First-principles data

- CuHgSBr [Pbam]: r2SCAN density ρ 6.58 g/cc, energy relative to competing phases 17 meV/atom, cohesive energy (E_coh) 2.55 eV atom⁻¹ [experimental value: CuHgSBr (orthorhombic): density = 6.57 g/cm³ (298 K, experimental density)]